Crystal	System	Functional	Remark	Result
α-Al₂O₃ (0001) (hydroxylated, bridging OH: 15.3 nm⁻²)	C atom (in a molecule with no bond to the surface; bonded to O and 2 C; one of 2 alike) of intact adsorbed 2,2,6,6-tetramethyl-3,5-heptanedione (enol), coverage 0.73 per nm²	HSE06 ΔSCF on r2SCAN+rVV10 geometries	its lab check passed, but had no case like this; less sure, as electrons probably drifted into a level that the hole pulls down	EB(C 1s) (adsorbate-free surface E_vac = 0, calibrated to one experimental line) 292.16 eV
bare Ru(0001)	C atom (bonded to 3 H and C; C-C 1.50 Å; one of 2 alike) of intact adsorbed (3-aminopropyl)triethoxysilane, coverage 0.63 per nm²	PBEsol ΔSCF on r2SCAN+rVV10 geometries	its lab check passed, but had no case like this	C 1s binding energy (referenced to the Fermi level, calibrated to one measured line) 284.95 eV
pristine Cu(111)	C atom (bonded to 2 H, N and C) of intact adsorbed (3-dimethylaminopropyl)dimethylindium, coverage 1.14 per nm²	r2SCAN ΔSCF on r2SCAN+rVV10 geometries	its lab check passed, but had no case like this; partly dissociated, with a bond stretched by over 18%; at best metastable, as a reacted form is lower	C 1s binding energy (referenced to the Fermi level, calibrated to one measured line) 285.32 eV
am-HfO₂ with a surface F concentration of 6.7 at./nm²	C atom (bonded to 2 H, C and Al; C-C 1.54 Å, C-Al 1.96 Å) of intact adsorbed AlEt3, coverage 0.84 per nm²	PBEsol ΔSCF on r2SCAN+rVV10 geometries	its lab check passed, but had no case like this; one small patch, and a learned potential made the glass; the surface is metastable, as it has a lower form	EB(C 1s) (adsorbate-free surface E_vac = 0, calibrated to one experimental line) 288.60 eV
SiO₂(101) (α-cristobalite, OSiMe3: 2.4 nm⁻², OH: 2.4 nm⁻²)	C atom (in a molecule with no bond to the surface; bonded to 2 H and 2 C) of intact adsorbed EtCOOH, coverage 0.61 per nm²	HSE06 ΔSCF on r2SCAN+rVV10 geometries	its lab check passed, but had no case like this; one of several forms of this termination; at best metastable, as a reacted form is lower	EB(C 1s) (adsorbate-free surface E_vac = 0, calibrated to one experimental line) 290.50 eV
Ir(111) surface with a 1/4 ML (2×2) oxygen overlayer in fcc hollow sites	C atom (bonded to 3 H and Si; one of 3 alike) of intact adsorbed SiMe3(OH), coverage 0.98 per nm²	r2SCAN ΔSCF on r2SCAN+rVV10 geometries	its lab check passed, but had no case like this	C 1s binding energy (referenced to the Fermi level, calibrated to one measured line) 283.68 eV